Calculated properties

[HSE06 hybrid DFT] LaHI₂, neutral V_La in a sheet, vs. pure elements, 64 atoms/cell: formation energy = 10.63 eV